Zr2CrH6 (space group I4/mmm) (no spin) was studied in r2SCAN, where its ρ equals 5.62 g/cm^3, its cohesion energy equals 3.56 eV per atom and its electronic DOS g(EF) equals 0.338 per eV per atom. BeFe2(SO4)F4 (space group Amm2) was studied in r2SCAN+U, where its energy advantage of parallel spin alignment over the best alternative arrangement equals -3.1 meV per magnetic atom. Within r2SCAN+rVV10, Ac5SbSe4 (space group R-3m) is found to have a formation energy of -2.03 eV per atom. Be2CrF6 (space group P-1) was studied in r2SCAN, where its formation energy equals -3.21 eV per atom. TlSr3Fe4O12 (space group Amm2) was studied in r2SCAN+U, where its formation energy equals -1.92 eV per atom. Within r2SCAN, BaCu3O4 (space group P4/mmm) (remark: the magnetic order is undecided) is found to have a largest local moment of 0.57 μ_B, a volume magnetization μ0M of 0.00 T, an absolute spin polarisation at the Fermi level of 0.0 % and an energy advantage of parallel spin alignment over the best alternative arrangement of -32 meV per magnetic atom. Within PBE, Al(HF₂)₃ (space group P6₃22) is found to have a ρ of 1.96 g/cm^3, an energy relative to competing phases of -7 meV per atom and a cohesion energy of 4.05 eV per atom. S₈O (space group Cmc2₁) was studied in r2SCAN+D4, where its formation energy equals -0.12 eV per atom. Within r2SCAN, MnFeO(PO₄) (space group C2/c) is found to have a net magnetization of 0.00 Bohr magnetons per atom. YbScAs (space group P-62m) (spin-restricted) was studied in r2SCAN, where its ρ equals 7.36 g/cm^3, its cohesion energy equals 4.02 eV per atom and its electronic DOS g(EF) equals 1.122 per eV per atom. Within r2SCAN+rVV10, Rh2Sb (space group Fm-3m) is found to have a net magnetization of 0.00 Bohr magnetons per atom. Within r2SCAN, ScTiNbB₆ (space group P-6m2) is found to have a formation energy of -0.99 eV per atom.